crystal & space group & case & functional & remark & result \\
\hline
Al4SiO8 & C2/m & Al on Si's site & r2SCAN with HSE06 band edges & further charges may be stable & number of unpaired electrons in the 0 charge state 1; number of unpaired electrons in the -1 charge state 0.00 \\
orthorhombic Ga$_4$SnO$_7$ & Pmn2$_1$ & substitutional In on the Sn site ($\mathrm{In_{Sn}}$) & r2SCAN with HSE06 band edges & - & E(1+/0) - E$_{VBM}$ 1.23 eV; E$_{CBM}$ - E(1+/0) 2.67 eV; E(0/1-) - E$_{VBM}$ 2.16 eV; E$_{CBM}$ - E(0/1-) 1.74 eV \\